Calculated properties

According to SCAN, GeN₈Si₅ in #6 (remark: doubtful: it includes the strain energy of another functional's geometry) has a ΔH_f of -1.1 eV atom⁻¹.